First-principles data

We ran r2SCAN+U on Fe₄O₅ (space group I4/m) and found that its D_calc is 5.45 g/cm³ and its signed distance to the hull of all other phases (positive above) is 103 meV per atom.
When Fe2F5 (space group P-1) is calculated with r2SCAN+U, the atomic volume is 12 A^3/atom.
We ran DFT-HSE06 on AgMg₃AlS₅ (space group Cm) and found that its atomic volume is 18 A^3/atom.
When PtGa2Br8 (space group C2/m) is calculated with r2SCAN+rVV10, the heat of formation is -0.7 eV/atom.
We ran DFT-PBE on sodium selenate (space group Fddd) and found that its magnetic moment per atom is 0.0 μB per atom.
When KGaSn₂Se₆ (space group P1) is calculated with DFT-HSE06, the theoretical bandgap energy is 2.1 eV.
When RbNaP₂O₆ (space group P1) is calculated with DFT-r2SCAN, the signed distance to the hull of all other phases (positive above) is 19 meV per atom.
When Sr₂CoTiO₆ (space group Fm3̄m) is calculated with r2SCAN+U, the theoretical minimum direct band gap is 0.95 eV.
We ran DFT-r2SCAN on VMoCo₂ (space group Fm3̄m) and found that its maximum local magnetic moment is 1.67 μ_B, its saturation magnetization is 1.07 T, its magnitude of the spin polarisation P at the Fermi energy is 69 % and its energy change from FM to the most stable non-FM ordering is 38.3 meV per magnetic atom.
When iron(II) pyrophosphate (space group P2₁/c) is calculated with r2SCAN+U, the maximum local magnetic moment is 3.44 μ_B, the saturation magnetization is 0.00 T and the energy change from FM to the most stable non-FM ordering is -2 meV per magnetic atom.
When GdCuGa₃ (space group I4mm) is calculated with r2SCAN+rVV10 (remark: the magnetic order is undecided), the magnetic moment per atom is 1.4 μB per atom.
When TlLuS2 (space group R-3m) is calculated with DFT-HSE06, the theoretical bandgap energy is 1.7 eV.
We ran DFT-r2SCAN on BaCdAu2(CN)6 (space group C2/m) and found that its theoretical bandgap energy is 2.4 eV.
We ran DFT-r2SCAN on La2Pd3Al5 (space group Ibam) and found that its heat of formation is -0.8 eV/atom.
We ran r2SCAN+rVV10 with independent particles and HSE06's gap on NbSiCl8 (space group C2/m) (gap: HSE06, wavelength: 589, thickness: 500) and found that its high-frequency dielectric constant ε∞ in the independent-particle approximation is 3.78.
We ran DFT-PBE on Cs₂FeF₆ (space group I4/mmm) and found that its magnetic moment per atom is 0.2 μB per atom.